{"formula": "FeClF2", "sg": "P42/mnm, no. 136", "xc": "r2SCAN+U", "formation energy [eV/atom]": -2.07}
{"formula": "Hf2TiCo3As3", "sg": "P3m1", "xc": "DFT (r2SCAN)", "D_calc [g/cc]": 9.61, "ΔE vs. competing phases [meV/atom]": 8, "E_coh [eV/atom]": 5.29}
{"formula": "MgCdTe2", "sg": "I-42d, no. 122", "xc": "r2SCAN+rVV10", "formation energy [eV/atom]": -0.77}
{"formula": "RbCr2F6", "sg": "P21/c", "xc": "r2SCAN+U", "V/N [Å^3/atom]": 14.6}
{"formula": "Sr3Al2As4", "sg": "C2/c", "xc": "r2SCAN+rVV10", "net spin moment [μB per atom]": 0.00}
{"formula": "Ce2NiAs2", "sg": "P63/mmc, no. 194", "xc": "DFT (r2SCAN)", "remark": "the magnetic order is undecided", "net spin moment [μB per atom]": 0.39}
{"formula": "Ti2NbMo2Sb4", "sg": "Cm, no. 8", "case": "spin-unpolarized", "xc": "DFT (r2SCAN)", "D_calc [g/cc]": 7.77, "E_coh [eV/atom]": 4.46, "density of states at the Fermi energy [per eV per atom]": 0.589}
{"formula": "α-WP2", "xc": "DFT (r2SCAN)", "net spin moment [μB per atom]": 0.00}
{"formula": "Na2CoNH2", "sg": "Immm, no. 71", "xc": "DFT (r2SCAN)", "formation energy [eV/atom]": -0.08}
{"formula": "AlOCl", "sg": "Pmmn", "xc": "optB86b-vdW", "theoretical energy gap of a single layer in vacuum [eV]": 5.80}
{"formula": "Ba4CoFe3O11", "sg": "P4/mmm, no. 123", "xc": "DFT (r2SCAN)", "maximum local moment m_max [Bohr magnetons]": 3.59, "μ_0M_s [T]": 0.76, "Fermi-level spin polarization magnitude [%]": 34, "energetic preference for ferromagnetism over the lowest-lying alternative ordering [meV per magnetic atom]": 2}
{"formula": "SmMg4PdCd4", "sg": "P4/m, no. 83", "xc": "a learned potential, on a structure that the potential relaxed and DFT didn't", "equilibrium volume V_0 from ML force field relaxation only (no DFT relaxation) [Å^3/atom]": 20.78, "energy of formation ΔE_f from a machine-learned interatomic potential at the geometry optimized with that potential rather than DFT [eV/atom]": -0.269, "MLIP energy above competing phases (MLIP-relaxed structure, no DFT relaxation) [meV/atom]": 58}